## oxygen vacancy with 2 incorporated hydrogen atoms near the interface of amorphous ZrO2 on amorphous Al2O3, 0.1 Å from interface 1 on the amorphous Al2O3 side
HISS results
remark: one site in one model; the passivant doesn't stay bonded at the defect; the defect moves or rebonds away from this site; a nearby site is lower; a lower state of another sort isn't counted; its depth differs with its charge; the same calculation in HSE06 missed its lab check
defect level (+4/+2) above EV of a-ZrO2: 3.94 eV